Calculated properties

At the PBEsol ΔSCF on r2SCAN+rVV10 geometries level, an F atom (in F4Mo; bonded to Mo, and to Ti of the surface) of reacted MoF6 (split into F4MoO (with O from the slab, on O and Ti) and 2 × F (on Ti)) on bare rutile TiO2(110) (coverage 0.87 per nm²) (remark: its lab check passed, but had no case like this; other products may be lower) shows a core-level F 1s binding energy (from the vacuum level of the adsorbate-free surface, calibrated to one measured line) of 690.34 eV.
According to PBEsol ΔSCF on r2SCAN+rVV10 geometries, an F atom (bonded to C; F-C 1.37 Å; one of 3 alike) of intact adsorbed hexafluoroacetylacetone (enol) on clean MgO(100) (adsorption density 0.71 nm⁻²) (remark: its lab check passed, but had no case like this; at best metastable, as a reacted form is lower; a bond of the surface opens) has a core-level F 1s binding energy (from the vacuum level of the adsorbate-free surface, calibrated to one measured line) of 692.16 eV.
According to r2SCAN ΔSCF on r2SCAN+rVV10 geometries, an F atom (bonded to C; F-C 1.31 Å; one of 4 alike) of intact adsorbed hexafluorobutadiene on fluorinated (-111) facet of m-HfO2 (θ_F = 18.3 nm⁻²) (adsorption density 0.76 nm⁻²) (remark: its lab check passed, but had no case like this; the surface is metastable, as it has a lower form) has a core-level F 1s binding energy (from the vacuum level of the adsorbate-free surface, calibrated to one measured line) of 694.22 eV.
According to r2SCAN ΔSCF on r2SCAN+rVV10 geometries, a surface F atom (bonded to Zn, and to Mo of the adsorbate; 0.1 Å below the adsorbate-free surface's top heavy atom) beside intact adsorbed MoO2Cl2 on ZnO(10-10) (wurtzite), fluorinated, 11.9 F per square nanometre (adsorption density 0.75 nm⁻²) (remark: its lab check passed, but had no case like this; the surface is metastable, as it has a lower form; partly dissociated, with a bond stretched by over 18%; at best metastable, as a reacted form is lower; a bond of the surface opens) has a core-level F 1s binding energy (from the vacuum level of the adsorbate-free surface, calibrated to one measured line) of 691.43 eV.
At the PBEsol ΔSCF on r2SCAN+rVV10 geometries level, an F atom (in C4F6; bonded to C; one of 6 alike) of reacted hexafluorobutadiene (turned into C4H4F6N2 (with H4N2 from the slab, on Si)) on NH2/H-terminated Si(100)-(2×1) (one of each per dimer, all NH2 on the same side of the dimer row) (adsorption density 0.85 nm⁻²) (remark: its lab check passed, but had no case like this; other products may be lower) shows a core-level F 1s binding energy (from the vacuum level of the adsorbate-free surface, calibrated to one measured line) of 690.96 eV.
According to PBEsol ΔSCF on r2SCAN+rVV10 geometries, an F atom (bonded to P of the surface) of reacted SF6 (split into F3S (with no bond to the surface), 2 × F (on In) and F (on P)) on clean InP(110) (adsorption density 0.68 nm⁻²) (remark: its lab check passed, but had no case like this; other products may be lower) has a core-level F 1s binding energy (from the vacuum level of the adsorbate-free surface, calibrated to one measured line) of 690.71 eV.
At the r2SCAN ΔSCF on r2SCAN+rVV10 geometries level, an F atom (bonded to Ti of the surface) of reacted CF2 (split into CF (on Si and Ti) and F (on Ti)) on bare C54-TiSi2(001) (coverage 0.64 per nm²) (remark: its lab check passed, but had no case like this; the thin slab distorts; the surface is metastable, as it has a lower form; other products may be lower) shows a core-level F 1s binding energy (from the Fermi level, calibrated to one measured line) of 683.78 eV.
According to HSE06 ΔSCF on r2SCAN+rVV10 geometries, an F atom (bonded to C, and to Zr of the surface) of intact adsorbed CHF3 on clean monoclinic ZrO2(-111) slab (adsorption density 0.75 nm⁻²) (remark: its lab check passed, but had no case like this) has a core-level F 1s binding energy (from the vacuum level of the adsorbate-free surface, calibrated to one measured line) of 693.75 eV.